Calculated properties

[r2SCAN] CaCoGa6 in P4/mmm: resistivity times mean free path along worst axis = 19.1 ×10⁻¹⁶ Ω m²
[r2SCAN] La4Y5 in I4/mmm: resistivity times mean free path along worst axis = 36.8 ×10⁻¹⁶ Ω m², spin polarisation of current = 11 %
[r2SCAN] FeCoIr4 in Cmc21: resistivity times mean free path along worst axis = 24.2 ×10⁻¹⁶ Ω m²
[r2SCAN] Np2N in P-3m1: resistivity times mean free path along worst axis = 16.3 ×10⁻¹⁶ Ω m²
[r2SCAN] CaPd2Zn3 in Cmcm: resistivity times mean free path along worst axis = 32.7 ×10⁻¹⁶ Ω m²
[r2SCAN] MgFeAl4 in Pmma: resistivity times mean free path along worst axis = 25.6 ×10⁻¹⁶ Ω m², spin polarisation of current = 45 %
[r2SCAN] La3PdN in Pnma: resistivity times mean free path along worst axis = 28.1 ×10⁻¹⁶ Ω m²
[r2SCAN] Cu3CrSe4 in I-42m: resistivity times mean free path along worst axis = 49.2 ×10⁻¹⁶ Ω m², spin polarisation of current = 97 %
[r2SCAN] La3Ir2Pd2Si4 in Immm: resistivity times mean free path along worst axis = 29.2 ×10⁻¹⁶ Ω m²
[r2SCAN] Ni6PdCu5 in Immm: resistivity times mean free path along worst axis = 10.1 ×10⁻¹⁶ Ω m², spin polarisation of current = 57 %
[r2SCAN] SrSn in Pnma: resistivity times mean free path along worst axis = 84.6 ×10⁻¹⁶ Ω m²
[r2SCAN] BaMg2PtZn in I4mm: resistivity times mean free path along worst axis = 18.9 ×10⁻¹⁶ Ω m²
[r2SCAN] Y2HfTaN4 in P2/m: resistivity times mean free path along worst axis = 13.6 ×10⁻¹⁶ Ω m²
[r2SCAN] Pd2ZnAl4 in P4/mmm: resistivity times mean free path along worst axis = 14.3 ×10⁻¹⁶ Ω m²
[r2SCAN] LaGaSi in Pmma: resistivity times mean free path along worst axis = 59.3 ×10⁻¹⁶ Ω m²
[r2SCAN] YTiFe10 in Pmmm: resistivity times mean free path along worst axis = 18.7 ×10⁻¹⁶ Ω m², spin polarisation of current = 49 %
[r2SCAN] Sr2AuSi2 in C2/m: resistivity times mean free path along worst axis = 65.5 ×10⁻¹⁶ Ω m²
[r2SCAN] TaAu3 in P4/mmm: resistivity times mean free path along worst axis = 14.0 ×10⁻¹⁶ Ω m²
[r2SCAN] Rh3Zn3Sb in R-3m: resistivity times mean free path along worst axis = 19.2 ×10⁻¹⁶ Ω m²
[r2SCAN] Ta4NiAs in I422: resistivity times mean free path along worst axis = 27.2 ×10⁻¹⁶ Ω m²
[r2SCAN] Zr8C5N3 in R-3m: resistivity times mean free path along worst axis = 13.5 ×10⁻¹⁶ Ω m²
[r2SCAN] Ba2CuAgAu6 in C2/m: resistivity times mean free path along worst axis = 57.4 ×10⁻¹⁶ Ω m²
[r2SCAN] U2PuN3 in Immm: resistivity times mean free path along worst axis = 39.5 ×10⁻¹⁶ Ω m²
[r2SCAN] Ti5TaSn2 in I4/mmm: resistivity times mean free path along worst axis = 20.4 ×10⁻¹⁶ Ω m², spin polarisation of current = 44 %
[r2SCAN] TiNbMn in Imma: resistivity times mean free path along worst axis = 20.7 ×10⁻¹⁶ Ω m², spin polarisation of current = 30 %
[r2SCAN] Ca3Ni2Cu2Sb4 in P-3m1: resistivity times mean free path along worst axis = 364 ×10⁻¹⁶ Ω m²
[r2SCAN+rVV10] SrVP in P4/nmm: resistivity times mean free path along worst axis = 212 ×10⁻¹⁶ Ω m²
[r2SCAN] U2In3Sn3 in Pmmm: resistivity times mean free path along worst axis = 15.0 ×10⁻¹⁶ Ω m²
[r2SCAN+rVV10] NaAuSnTe2 in P2/c: resistivity times mean free path along worst axis = 433 ×10⁻¹⁶ Ω m²
[r2SCAN] NbNiSb in Pnma: resistivity times mean free path along worst axis = 86.4 ×10⁻¹⁶ Ω m²
[r2SCAN] ScMg2Sb in P4/mmm: resistivity times mean free path along worst axis = 18.3 ×10⁻¹⁶ Ω m²
[r2SCAN] CaMgPt2Ga4 in Amm2: resistivity times mean free path along worst axis = 18.3 ×10⁻¹⁶ Ω m²